First-principles data

At the HSE03 level, Sr2Ni6Sn (C2/m) (+1% uniaxial strain along [100]) shows a density of states within about 0.2 eV of the Fermi energy of 0.358 states/eV per atom, an energy difference ΔE with respect to the unstrained lattice of 0.280 meV per atom and a uniaxial stress σ (positive in tension) of 0.380 GPa. At the PBEsol+SOC level, MnCo2Ni (P4/mmm) shows a density of states within about 0.2 eV of the Fermi energy of 1.451 states/eV per atom, a highest spin moment of any atom of 2.107 μ_B and a maximum absolute m_orb over all atomic sites of 0.016 μ_B. At the r2SCAN level, ZnBi2O6 (C2, No. 5) shows a density of states within about 0.2 eV of the Fermi energy of 0.179 states/eV per atom. At the PBEsol level, CoPtNi2Al4 (P4mm, No. 99) shows a density of states within about 0.2 eV of the Fermi energy of 0.423 states/eV per atom, a spin polarisation of the electronic states near the Fermi level of 11.97 %, a highest spin moment of any atom of 0.429 μ_B, an E_MCA (positive: easy axis, negative: easy plane) of 0.000 meV per atom, an E_MCA/V (easy axis positive) of 0.001 MJ/m³ and an element-resolved orbital moment for the most magnetic element of 0.017 μ_B. At the PBEsol level, NiAs-type NbS (at 7.5 GPa) shows a density of states within about 0.2 eV of the Fermi energy of 0.635 states/eV per atom and an average Fermi velocity of 5.373 10⁵ m/s. At the PBEsol level, Ni3Pd3InSn (Pm, No. 6) (-1% biaxial strain in the (010) plane) shows a density of states within about 0.2 eV of the Fermi energy of 0.827 states/eV per atom, an energy difference ΔE with respect to the unstrained lattice of 2.806 meV per atom and an average in-plane normal stress (+ tensile, − compressive) of -3.118 GPa. At the PBEsol level, YPd (Cmcm, No. 63) shows a density of states within about 0.2 eV of the Fermi energy of 0.664 states/eV per atom, an average Fermi velocity of 4.818 10⁵ m/s, a polycrystalline shear modulus in the Voigt-Reuss-Hill approximation of 30.08 GPa, a polycrystalline Young's modulus (Hill) of 81.39 GPa, a νH of 0.353 and a speed of sound (longitudinal, polycrystalline) of 4.193 km s⁻¹. According to r2SCAN, Fe2Co4Si3Ge (Pmm2) has a density of states within about 0.2 eV of the Fermi energy of 0.592 states/eV per atom, a spin polarisation of the electronic states near the Fermi level of -25.46 % and a highest spin moment of any atom of 2.563 μ_B.